| Formula | System | Functional | Remark | Forward activation barrier from the adsorbed reactant [eV] |
|---|---|---|---|---|
| the reaction chd* → cyclo[CH2CHCHCHCHCH]* + H* on Rh(111) precovered with 11.9 H per nm² | 1.01 nm² cell, chd: 1,3-cyclohexadiene | optB88-vdW//rev-vdW-DF2 | the same calculation in rev-vdW-DF2 missed its lab check on clean surfaces' barriers | 0.58 |